Simulation summary

| Crystal | System | Functional | O effective coordination number | Average bond length l$_{av}$ of O [angstrom] |
|---|---|---|---|---|
| polar orthorhombic (Pca21) ZrO2 with Y on 6.25% of the cation sites and Nb on 6.25% of the cation sites | (001) film at 0% biaxial strain, one quasi-random Zr28Y2Nb2O64 cell | r2SCAN+rVV10 | 3.3 | 2.141 |
| (La, V) co-doped monoclinic ZrO$_{2}$ (P21/c) with 6.25% La and 6.25% V on the cation sites | stress-free, one quasi-random Zr28La2V2O64 cell | r2SCAN+rVV10 | 3.1 | 2.104 |